Computed values

- tetragonal Au1 La2 Sb4 (#115), Sn-for-Sb substitution (site 2 of 3), 25% Sn: DFT (LDA) density of states within about 0.4 eV of the Fermi level 0.566 states/eV per atom